Computed values

We ran ωB97M-V//ωB97X-D3(BJ) on the product complex for the gas-phase abstraction reaction PtF₆ + CH₃ → PtF₅ + CH₃F (multiplicity = 2) (remark: not checked against measurements; strong spin-orbit coupling is left out) and found that its relative enthalpy at 298 K (vs. separated reactants) is -414.2 kJ/mol.
When the reactant complex of the gas-phase ligand exchange ScCp2Cl + BH3 → ScHCp2 + BH2Cl (singlet spin state) is calculated with PBE0-D3(BJ)//ωB97X-D3(BJ) (remark: not checked against measurements), the relative enthalpy at 298 K (vs. separated reactants) is -77.6 kJ/mol.